Within DFT-PBE, V2WCN2 (space group P3m1) is found to have a formation enthalpy of -0.8 eV atom⁻¹.

Within PET-OMat-S (machine-learned potential), trigonal YGaN2 (space group P3m1) is found to have a formation enthalpy of -0.9 eV atom⁻¹.